Calculated properties

formula  space group  system  functional  calculated energy band gap [eV]
Al<sub>4</sub>Mo(001) slab  #87  film 10.5 angstroms in thickness  TM  0.00
AgCd2GaO4  I-42m  (100) surface, 12.8 Å film  DFT-r2SCAN  0.43
Mg2Zr2Zn  -  (001) film, about 10 Å thick (on the ordered crystal's own axes)  DFT-HSE06  0.00
RhNbO4  P2/c  -  DFT-HSE06  2.00